With LDA + Landauer transport, we obtain for Co solutes at the symmetric Σ11 (332)[1-10] tilt boundary in fcc Cu (substitutional at Cu site, 3.34 solute atoms/nm²) (remark: the same calculation in r2SCAN missed its lab check on pure metals' clean boundaries; the solute hardly binds there; the solute's site lies off the boundary plane; what a magnetic solute adds depends strongly on the functional; may not be converged) a RA_↑ of 0.398 fΩ m² and an AR_↓ of 0.933 fΩ m².